Computed values

Crystal & Space group & System & Method & Result \\
\hline
HfAuAl & No. 216 & - & r²SCAN & maximum Pockels coefficient r$_{max}$ 2.72 pm/V; largest EO figure of merit n³r 202 pm/V; maximum electro-optic figure of merit n³r/ε (ε along the field) 9.65 pm/V; refractive index n 4.204 \\
MgZnSe$_2$ & No. 115 & calculated at 300 K & r2SCAN+rVV10 & median mean free path Λ of thermal energy carriers 100 nm; median group velocity of heat-carrying phonons 2.2 km s⁻¹; thermal-conductivity-weighted median phonon lifetime 44 ps \\
SrCaTeSe & No. 160 & - & r2SCAN+rVV10 & V/N 31.1 Å^3/atom \\
Cs$_2$CaTa$_6$Cl$_{18}$ & No. 148 & - & HSE & ε$_∞$ 3.88; refractive index n 1.97; n$_{max}$ − n$_{min}$ 0.004; reflectivity below the band gap 0.107; electronic polarizability α$_e$ 79.4 Å³ per formula unit \\